First-principles data

We ran r²SCAN on Ca3CuH8 [P4/mmm, #123] and found that its net moment is 0.0 μB/atom.
We ran r²SCAN on H6MgTh [R-3m, #166] and found that its net moment is 0.0 μB/atom.
When Br4InOTa [C2, #5] is calculated with r2SCAN+rVV10, the net moment is 0.0 μB/atom.
We ran r²SCAN on B2BeO5Sn [P2_1/c, #14] and found that its net moment is 0.0 μB/atom.
We ran r²SCAN on O12SnSr4W2 [R-3, #148] and found that its net moment is 0.0 μB/atom.
We ran r²SCAN on CsH5NaRh [Pma2, #28] and found that its net moment is 0.0 μB/atom.
When Mg3Ir [P63/mmc] is calculated with GGA-PBE, the net moment is 0.0 μB/atom.
We ran r2SCAN+rVV10 on Br3Sb [P6_3/mcm, #193] and found that its net moment is 0.0 μB/atom.